Calculated properties

When the oxidative addition IrCl3(g) + SiH2Cl2(g) → Ir(SiH2Cl)Cl4(g) is calculated with CCSD(T)//ωB97X-D3(BJ) (remark: the same calculation in ωB97M-V missed its lab check on transition metals' reaction enthalpies; a species has a lower, rearranged form; strong spin-orbit coupling is left out; an atom bridges the metal and another atom in the product), the enthalpy change of the reaction at 298 K is -19.6 kJ mol⁻¹. When the gas-phase reaction Ru(C6H6) + Si(OH)(NH2)3 → RuH(OSi(NH2)3)(C6H6) (second reactant: a molecular model of a silanol on nitride; surface modeled: silicon nitride) is calculated with r²SCAN-D4//ωB97X-D3(BJ) (ωB97X-V for some structures) (remark: not checked against measurements; the new group bends back onto the metal, which a surface may not allow), the enthalpy change of the reaction at 298 K is -253.0 kJ mol⁻¹. We ran PW6B95-D3(BJ)//ωB97X-D3(BJ) on the gas-phase insertion NbH3Cp2 + SiF2 → NbH2(SiHF2)Cp2 (remark: the same calculation in ωB97M-V missed its lab check on transition metals' reaction enthalpies) and found that its enthalpy change of the reaction at 298 K is -214.2 kJ mol⁻¹. We ran ωB97M-V//ωB97X-D3(BJ) on gas-phase ligand exchange between BBr3 and SiCl4 to form BBr2Cl and SiBrCl3 (remark: not checked against measurements) and found that its enthalpy change of the reaction at 298 K is -4.4 kJ mol⁻¹, its ΔG_rxn (100 °C, 1 bar) is -12.1 kJ mol⁻¹, its ΔG_rxn (200 °C, 1 bar) is -14.1 kJ mol⁻¹, its ΔG_rxn (300 °C, 1 bar) is -16.1 kJ mol⁻¹ and its ΔG_rxn (400 °C, 1 bar) is -18.1 kJ mol⁻¹. We ran r²SCAN-D4//ωB97X-D3(BJ) on the gas-phase abstraction SnCl2 + CH3 → SnCl + CH3Cl and found that its enthalpy change of the reaction at 298 K is 66.0 kJ mol⁻¹. When the gas-phase reaction of Sn(N(CH3)2)4 with HCOOH to form Sn(N(CH3)2)3(HCOO) and HN(CH3)2 is calculated with ωB97M-V//ωB97X-D3(BJ), the enthalpy change of the reaction at 298 K is -63.6 kJ mol⁻¹, the ΔG_rxn (100 °C, 1 bar) is -69.3 kJ mol⁻¹, the ΔG_rxn (200 °C, 1 bar) is -71.2 kJ mol⁻¹, the ΔG_rxn (300 °C, 1 bar) is -73.1 kJ mol⁻¹ and the ΔG_rxn (400 °C, 1 bar) is -75.1 kJ mol⁻¹. When the gas-phase reaction Hf(OH)I3 + H2O → Hf(OH)2I2 + HI is calculated with CCSD(T)//ωB97X-D3(BJ) (remark: the same calculation in ωB97M-V missed its lab check on transition metals' reaction enthalpies), the enthalpy change of the reaction at 298 K is 5.8 kJ mol⁻¹. When the gas-phase reaction AlCl3 + CH3SH → Al(CH3S)Cl2 + HCl is calculated with ωB97M-V//ωB97X-D3(BJ), the enthalpy change of the reaction at 298 K is 46.8 kJ mol⁻¹, the ΔG_rxn (100 °C, 1 bar) is 49.4 kJ mol⁻¹, the ΔG_rxn (200 °C, 1 bar) is 50.6 kJ mol⁻¹, the ΔG_rxn (300 °C, 1 bar) is 51.9 kJ mol⁻¹ and the ΔG_rxn (400 °C, 1 bar) is 53.2 kJ mol⁻¹. We ran PBE0-D3(BJ)//ωB97X-D3(BJ) on the gas-phase protolysis Sc(Me-amd)3 + CH3OH → Sc(Me-amd)2(CH3O) + HMe-amd (HMe-amd: N,N'-dimethylacetamidine, Me-amd: N,N'-dimethylacetamidinate) (remark: the same calculation in ωB97M-V missed its lab check on transition metals' reaction enthalpies) and found that its enthalpy change of the reaction at 298 K is 2.7 kJ mol⁻¹. We ran CCSD(T)//ωB97X-D3(BJ) on the gas-phase reaction RuCl3F + HF → RuCl2F2 + HCl (remark: the same calculation in ωB97M-V missed its lab check on transition metals' reaction enthalpies; a ground state's spin is unsure) and found that its enthalpy change of the reaction at 298 K is 41.9 kJ mol⁻¹. When the gas-phase protolysis Cu(dmap)2 + HI → Cu(dmap)I + Hdmap (Hdmap: 1-dimethylamino-2-propanol, dmap: 1-dimethylamino-2-propoxide) is calculated with PW6B95-D3(BJ)//ωB97X-D3(BJ) (remark: the same calculation in ωB97M-V missed its lab check on transition metals' reaction enthalpies), the enthalpy change of the reaction at 298 K is -36.1 kJ mol⁻¹. We ran r²SCAN-D4//ωB97X-D3(BJ) on the gas-phase reaction MoO2(acac)2 + SiH(NH2)3 → MoH(O)(OSi(NH2)3)(acac)2 (second reactant: a molecular model of a hydride on nitride; surface modeled: silicon nitride; acac: acetylacetonate) (remark: not checked against measurements; a species has a lower, rearranged form) and found that its enthalpy change of the reaction at 298 K is -35.9 kJ mol⁻¹. We ran PBE0-D3(BJ)//ωB97X-D3(BJ) on the gas-phase ligand exchange ReCl5 + Al(CH3)3 → Re(CH3)Cl4 + Al(CH3)2Cl (remark: not checked against measurements; strong spin-orbit coupling is left out) and found that its enthalpy change of the reaction at 298 K is -111.5 kJ mol⁻¹. When the gas-phase protolysis SiH3N(CH3)2 + (CH3)2NNH2 → SiH2(N(CH3)2)(NHN(CH3)2) + H2 is calculated with r²SCAN-D4//ωB97X-D3(BJ), the enthalpy change of the reaction at 298 K is -64.6 kJ mol⁻¹. When the gas-phase abstraction CoH(PF3)4 + OH → Co(PF3)4 + H2O is calculated with PW6B95-D3(BJ)//ωB97X-D3(BJ) (remark: the same calculation in ωB97M-V missed its lab check on transition metals' reaction enthalpies), the enthalpy change of the reaction at 298 K is -214.7 kJ mol⁻¹. We ran r²SCAN-D4//ωB97X-D3(BJ) on the gas-phase silylation Al(N(CH3)2)3 + Si2H6 → Al(N(CH3)2)2(SiH3) + SiH3N(CH3)2 (remark: not checked against measurements) and found that its enthalpy change of the reaction at 298 K is 29.7 kJ mol⁻¹. We ran ωB97M-V//ωB97X-D3(BJ) on gas-phase ligand exchange between In(CH3)3 and SiF4 to form In(CH3)2F and SiF3CH3 (remark: not checked against measurements) and found that its enthalpy change of the reaction at 298 K is 8.9 kJ mol⁻¹, its ΔG_rxn (100 °C, 1 bar) is 6.5 kJ mol⁻¹, its ΔG_rxn (200 °C, 1 bar) is 5.5 kJ mol⁻¹, its ΔG_rxn (300 °C, 1 bar) is 4.5 kJ mol⁻¹ and its ΔG_rxn (400 °C, 1 bar) is 3.4 kJ mol⁻¹. When the gas-phase silylation Ir(cod)Cp + SiH4 → Ir(SiH3)(cod) + CpH (cod: 1,5-cyclooctadiene) is calculated with r²SCAN-D4//ωB97X-D3(BJ) (remark: not checked against measurements), the enthalpy change of the reaction at 298 K is 185.1 kJ mol⁻¹. We ran r²SCAN-D4//ωB97X-D3(BJ) on the gas-phase reaction SiH2(N(CH3)2)(NH2) + NH3 → SiH(N(CH3)2)(NH2)2 + H2 and found that its enthalpy change of the reaction at 298 K is -64.3 kJ mol⁻¹. When the insertion reaction SiH2Cl2 + GeH2 → GeH3SiHCl2 in the gas phase is calculated with r²SCAN-D4//ωB97X-D3(BJ), the enthalpy change of the reaction at 298 K is -191.6 kJ mol⁻¹. When the gas-phase ligand transfer BCl3 + Si(CH3)3N(CH3)2 → BCl2N(CH3)2 + SiCl(CH3)3 is calculated with PW6B95-D3(BJ)//ωB97X-D3(BJ) (remark: not checked against measurements), the enthalpy change of the reaction at 298 K is -125.6 kJ mol⁻¹. We ran r²SCAN-D4//ωB97X-D3(BJ) on the gas-phase ligand exchange via proton transfer PtCl2(CO)2 + CH3C(O)OH → Pt(CH3C(O)O)Cl(CO)2 + HCl (remark: the same calculation in ωB97M-V missed its lab check on transition metals' reaction enthalpies; a species has a lower, rearranged form) and found that its enthalpy change of the reaction at 298 K is 66.8 kJ mol⁻¹. When the gas-phase protolysis Rh(CH3O)2F4 + CH3OH → Rh(CH3O)3F3 + HF is calculated with PW6B95-D3(BJ)//ωB97X-D3(BJ) (remark: the same calculation in ωB97M-V missed its lab check on transition metals' reaction enthalpies), the enthalpy change of the reaction at 298 K is -60.3 kJ mol⁻¹. When the gas-phase silylation Ti(CH3)2Cp2 + Si2H6 → Ti(SiH3)(CH3)Cp2 + SiH3CH3 is calculated with PBE0-D3(BJ)//ωB97X-D3(BJ) (remark: not checked against measurements), the enthalpy change of the reaction at 298 K is -61.5 kJ mol⁻¹. When Br + SiH2I2 → HBr + SiHI2 (abstraction, gas phase) is calculated with ωB97M-V//ωB97X-D3(BJ), the enthalpy change of the reaction at 298 K is 8.6 kJ mol⁻¹, the ΔG_rxn (100 °C, 1 bar) is -3.7 kJ mol⁻¹, the ΔG_rxn (200 °C, 1 bar) is -7.0 kJ mol⁻¹, the ΔG_rxn (300 °C, 1 bar) is -10.2 kJ mol⁻¹ and the ΔG_rxn (400 °C, 1 bar) is -13.5 kJ mol⁻¹. When the gas-phase reaction Ru(CH2CHCH2)2(COD) + BH3 → RuH(CH2CHCH2)(COD) + BH2CH2CHCH2 (cod: 1,5-cyclooctadiene) is calculated with r²SCAN-D4//ωB97X-D3(BJ) (remark: not checked against measurements), the enthalpy change of the reaction at 298 K is 38.6 kJ mol⁻¹. When the gas-phase reaction GeClF3 + HF → GeF4 + HCl is calculated with ωB97M-V//ωB97X-D3(BJ), the enthalpy change of the reaction at 298 K is 7.3 kJ mol⁻¹, the ΔG_rxn (100 °C, 1 bar) is 10.9 kJ mol⁻¹, the ΔG_rxn (200 °C, 1 bar) is 11.9 kJ mol⁻¹, the ΔG_rxn (300 °C, 1 bar) is 13.0 kJ mol⁻¹ and the ΔG_rxn (400 °C, 1 bar) is 14.0 kJ mol⁻¹. When the gas-phase reaction MoOF4 + SiH(NH2)3 → MoH(OSi(NH2)3)F4 (second reactant: a molecular model of a hydride on nitride; surface modeled: silicon nitride) is calculated with CCSD(T)//ωB97X-D3(BJ) (remark: not checked against measurements; the new group bends back onto the metal, which a surface may not allow), the enthalpy change of the reaction at 298 K is -27.2 kJ mol⁻¹. We ran PBE0-D3(BJ)//ωB97X-D3(BJ) on the gas-phase reaction TaH(CH3)3Cl + H2 → TaH2(CH3)3 + HCl (remark: the same calculation in ωB97M-V missed its lab check on transition metals' reaction enthalpies) and found that its enthalpy change of the reaction at 298 K is 165.4 kJ mol⁻¹. We ran ωB97M-V//ωB97X-D3(BJ) on the reaction RuOF4(g) + SiH2Cl2(g) → RuO(SiHCl2)F3(g) + HF(g) (remark: not checked against measurements; a species has a lower, rearranged form) and found that its enthalpy change of the reaction at 298 K is -107.7 kJ mol⁻¹, its ΔG_rxn (100 °C, 1 bar) is -106.0 kJ mol⁻¹, its ΔG_rxn (200 °C, 1 bar) is -104.9 kJ mol⁻¹, its ΔG_rxn (300 °C, 1 bar) is -103.9 kJ mol⁻¹ and its ΔG_rxn (400 °C, 1 bar) is -102.9 kJ mol⁻¹. We ran PBE0-D3(BJ)//ωB97X-D3(BJ) (ωB97X-V for some structures) on the gas-phase oxidative addition Ru(cymene) + CH4 → RuH(cymene)(CH3) (cymene: p-cymene) (remark: the same calculation in ωB97M-V missed its lab check on transition metals' reaction enthalpies) and found that its enthalpy change of the reaction at 298 K is -84.3 kJ mol⁻¹. We ran r²SCAN-D4//ωB97X-D3(BJ) on the gas-phase reaction of Mo(N(CH3)2)4 with Si2H6 to form Mo(N(CH3)2)3(SiH3) and SiH3N(CH3)2 (remark: not checked against measurements; a ground state's spin is unsure) and found that its enthalpy change of the reaction at 298 K is 1.9 kJ mol⁻¹.